Calculated properties

Within DFT-r2SCAN, Cs2CuAuCl6 (I4/mmm) is found to have an energy of formation of -1.34 eV per atom. C2H6N4O2 (P21/c) was studied in r²SCAN+rVV10, where its hole mass (harmonic mean over directions) equals 3.789 m_e. MgAg$_2$SiSe$_4$ (I-42m) was studied in DFT-PBEsol, where its lowest optical phonon at the zone centre (negative if imaginary) equals 33.56 cm⁻¹. zinc lead sulfide (ZnPb$_3$S$_4$) (R-3m) was studied in DFT-r2SCAN, where its mean electron mass equals 0.28 electron masses.